DFT results

a NiSi₂Ta₂(001) slab (C2/m, #12) (8.0 Å film) was studied in r2SCAN+rVV10, where its electronic density of states near the Fermi level (within about 0.2 eV) equals 0.484 states/eV per atom.